compound & case & theory & remark & result \\
\hline
In on Ru's site in amorphous Ru50Zr50 & mean over sites & RPBE on r²SCAN geometries & not checked against measurements; a learned potential made the glass & substitutional formation energy referenced to bulk In and bulk Ru 0.43 eV \\
one palladium atom incorporated on the cobalt sublattice of CoAl at 2.1 Å below the Al/Co-terminated (110) face & - & RPBE on rescaled rev-vdW-DF2 geometries & the same calculation in rev-vdW-DF2 missed its lab check on pure metals & E$_{sub}$ (Pd from Pd(s), Co to FM Co(s)) -0.43 eV; solute segregation energy (zero at the corresponding site 4.1 Å deep, negative where this site is more stable) -0.26 eV \\
one Sb atom filling a monovacancy 1.4 Å beneath the Mo(100) surface & - & r²SCAN+rVV10 on rescaled rev-vdW-DF2 geometries & the same calculation in rev-vdW-DF2 missed its lab check on pure metals & formation energy of substitutional Sb at the Mo site relative to SbH$_{3}$(g) − 3/2 H$_{2}$(g) and Mo(s) -0.77 eV; solute segregation energy (zero at the corresponding site 4.6 Å deep, negative where this site is more stable) -0.45 eV \\
Bi substituting for Ti in amorphous Ti$_{47}$N$_{33}$O$_{20}$ & average over sites & DFT (r2SCAN) & not checked against measurements; a learned potential made the glass & substitutional formation energy referenced to bulk Bi and bulk Ti 6.75 eV \\
B substituting for Nb in amorphous NbN & average over sites & PBEsol on r²SCAN geometries & not checked against measurements; a learned potential made the glass & substitutional formation energy referenced to bulk B and bulk Nb 2.55 eV \\
S in place of one Si atom in the top plane of the Si-terminated ZrSi2(021) surface & axes c < a < b & BEEF-vdW on rescaled rev-vdW-DF2 geometries & the same calculation in rev-vdW-DF2 missed its lab check on pure metals & S_Si defect formation energy with chemical potentials from gas-phase H$_{2}$S minus H$_{2}$ for S and the elemental solid for Si -1.64 eV; solute segregation energy (zero at the corresponding site 5.6 Å deep, negative where this site is more stable) -1.90 eV \\
single bromine atom in place of Ti in the top plane of the Si/Ti-terminated C54 TiSi$_{2}$ (131) surface & a < b < c setting, Br relaxes off-site & rev-vdW-DF2 & this method missed its lab check on pure metals; metastable, as the impurity lies lower away from the site & Br_Ti defect formation energy with chemical potentials fixed by gas-phase HBr minus ½ H$_{2}$ for Br and the elemental solid for Ti 0.21 eV \\
one Pt atom filling a monovacancy 4.4 Å beneath the Ru(10$\bar{1}$1) surface & - & rev-vdW-DF2 & this method missed its lab check on pure metals & ΔE$_{sub}$ (Pt from Pt(s), Ru to Ru(s)) -0.02 eV \\